According to r2SCAN+rVV10 with HSE06 band edges, CaTiO3 (010) with a NaCl (100) overlayer has a valence band discontinuity ΔE_v (positive if higher in the film) of -0.153 eV and a conduction band discontinuity ΔE_c (positive if higher in the film) of 2.61 eV.
At the r2SCAN+rVV10 with HSE06 band edges level, TiNiSn (110) with a SrF2 (110) overlayer shows a valence band discontinuity ΔE_v (positive if higher in the film) of -5.52 eV and a conduction band discontinuity ΔE_c (positive if higher in the film) of 2.95 eV.
According to r2SCAN+rVV10 with HSE06 band edges, R-3m SrCN2(01-12) on I-42d CuInS2(110) has a valence band discontinuity ΔE_v (positive if higher in the film) of -1.63 eV and a conduction band discontinuity ΔE_c (positive if higher in the film) of 1.59 eV.
According to r2SCAN+rVV10 with HSE06 band edges, Fm-3m RbCl(110) on R-3m RbLaO2(10-14) has a valence band discontinuity ΔE_v (positive if higher in the film) of -2.09 eV and a conduction band discontinuity ΔE_c (positive if higher in the film) of -0.548 eV.
At the r2SCAN+rVV10 with HSE06 band edges level, PbBi2S4 (001) with a KZnF3 (100) overlayer shows a valence band discontinuity ΔE_v (positive if higher in the film) of -2.38 eV and a conduction band discontinuity ΔE_c (positive if higher in the film) of 2.71 eV.
At the r2SCAN+rVV10 with HSE06 band edges level, ZnO (10-10) with a hexagonal GaN (10-10) overlayer shows a valence band discontinuity ΔE_v (positive if higher in the film) of 0.719 eV and a conduction band discontinuity ΔE_c (positive if higher in the film) of 1.40 eV. In the lab, the interface of GaN with ZnO shows a valence band offset of 0.8 eV (GaN's edge is the higher) and a conduction band offset of 0.8 eV (GaN's edge is the higher, film, ZnO grown by plasma-enhanced MBE, XPS/UPS).
According to r2SCAN+rVV10 with HSE06 band edges, TbN (100) with a CaO (100) overlayer, fit 2 (remark: 4f levels left out) has a valence band discontinuity ΔE_v (positive if higher in the film) of -2.19 eV and a conduction band discontinuity ΔE_c (positive if higher in the film) of 2.39 eV.
At the r2SCAN+rVV10 with HSE06 band edges level, Lu2SiO5 (10-1) with a NaF (100) overlayer shows a valence band discontinuity ΔE_v (positive if higher in the film) of -2.82 eV and a conduction band discontinuity ΔE_c (positive if higher in the film) of -0.502 eV.
At the r2SCAN+rVV10 with HSE06 band edges level, SrZnO2 (101) with a NaF (100) overlayer shows a valence band discontinuity ΔE_v (positive if higher in the film) of -3.14 eV and a conduction band discontinuity ΔE_c (positive if higher in the film) of 1.84 eV.
At the r2SCAN+rVV10 with HSE06 band edges level, Si2N2O (110) with a GdAlO3 (100) overlayer (remark: 4f levels left out) shows a valence band discontinuity ΔE_v (positive if higher in the film) of -1.04 eV and a conduction band discontinuity ΔE_c (positive if higher in the film) of -0.858 eV.
At the r2SCAN+rVV10 with HSE06 band edges level, AgGaTe2 (110) with a KCl (100) overlayer, fit 2 shows a valence band discontinuity ΔE_v (positive if higher in the film) of -2.93 eV and a conduction band discontinuity ΔE_c (positive if higher in the film) of 2.60 eV.
According to r2SCAN+rVV10 with HSE06 band edges, RbHoSe2 (10-14) with a RbLuSe2 (10-14) overlayer (remark: 4f levels left out) has a valence band discontinuity ΔE_v (positive if higher in the film) of 0.0267 eV and a conduction band discontinuity ΔE_c (positive if higher in the film) of 0.117 eV.
At the r2SCAN+rVV10 with HSE06 band edges level, F-43m ZnSe(110) on Pm-3m CsPbCl3(110) shows a valence band discontinuity ΔE_v (positive if higher in the film) of 0.0658 eV and a conduction band discontinuity ΔE_c (positive if higher in the film) of 0.855 eV.
According to r2SCAN+rVV10 with HSE06 band edges, cubic CdS (110) with a BaMoO4 (001) overlayer, fit 2 has a valence band discontinuity ΔE_v (positive if higher in the film) of -2.05 eV and a conduction band discontinuity ΔE_c (positive if higher in the film) of 1.36 eV.
At the r2SCAN+rVV10 with HSE06 band edges level, Fm-3m LiCl(100) on P21/m HfSe3(001) shows a valence band discontinuity ΔE_v (positive if higher in the film) of -2.01 eV and a conduction band discontinuity ΔE_c (positive if higher in the film) of 5.05 eV.
According to r2SCAN+rVV10 with HSE06 band edges, Pna21 LiB3O5(100) on Pm-3m LaAlO3(110) has a valence band discontinuity ΔE_v (positive if higher in the film) of -1.28 eV and a conduction band discontinuity ΔE_c (positive if higher in the film) of 2.27 eV.
At the r2SCAN+rVV10 with HSE06 band edges level, MnO (100) with a NaI (100) overlayer shows a valence band discontinuity ΔE_v (positive if higher in the film) of -1.66 eV and a conduction band discontinuity ΔE_c (positive if higher in the film) of -0.202 eV.
At the r2SCAN+rVV10 with HSE06 band edges level, Fm-3m AgCl(100) on R3m KBrO3(11-20) shows a valence band discontinuity ΔE_v (positive if higher in the film) of 1.33 eV and a conduction band discontinuity ΔE_c (positive if higher in the film) of -1.09 eV.
According to r2SCAN+rVV10 with HSE06 band edges, NdS2 (100) with a NaCl (100) overlayer, fit 3 (remark: 4f levels left out) has a valence band discontinuity ΔE_v (positive if higher in the film) of -2.29 eV and a conduction band discontinuity ΔE_c (positive if higher in the film) of 3.38 eV.
At the r2SCAN+rVV10 with HSE06 band edges level, La2Hf2O7 (110) with a CuCl (110) overlayer shows a valence band discontinuity ΔE_v (positive if higher in the film) of 2.65 eV and a conduction band discontinuity ΔE_c (positive if higher in the film) of -0.887 eV.
According to r2SCAN+rVV10 with HSE06 band edges, Rb2CaH4 (001) with a RbCaF3 (100) overlayer has a valence band discontinuity ΔE_v (positive if higher in the film) of -3.83 eV and a conduction band discontinuity ΔE_c (positive if higher in the film) of 0.456 eV.
At the r2SCAN+rVV10 with HSE06 band edges level, Fm-3m LiF(100) on I4/mmm Cs2HgO2(001) shows a valence band discontinuity ΔE_v (positive if higher in the film) of -5.49 eV and a conduction band discontinuity ΔE_c (positive if higher in the film) of 2.95 eV.
According to r2SCAN+rVV10 with HSE06 band edges, Gd3NbO7 (010) with a TiO2 (112) (I4_1/amd) overlayer (remark: 4f levels left out) has a valence band discontinuity ΔE_v (positive if higher in the film) of -1.31 eV and a conduction band discontinuity ΔE_c (positive if higher in the film) of -1.97 eV.
According to r2SCAN+rVV10 with HSE06 band edges, Ta3N5 (110) with a CdP2 (100) overlayer has a valence band discontinuity ΔE_v (positive if higher in the film) of 1.08 eV and a conduction band discontinuity ΔE_c (positive if higher in the film) of 0.962 eV.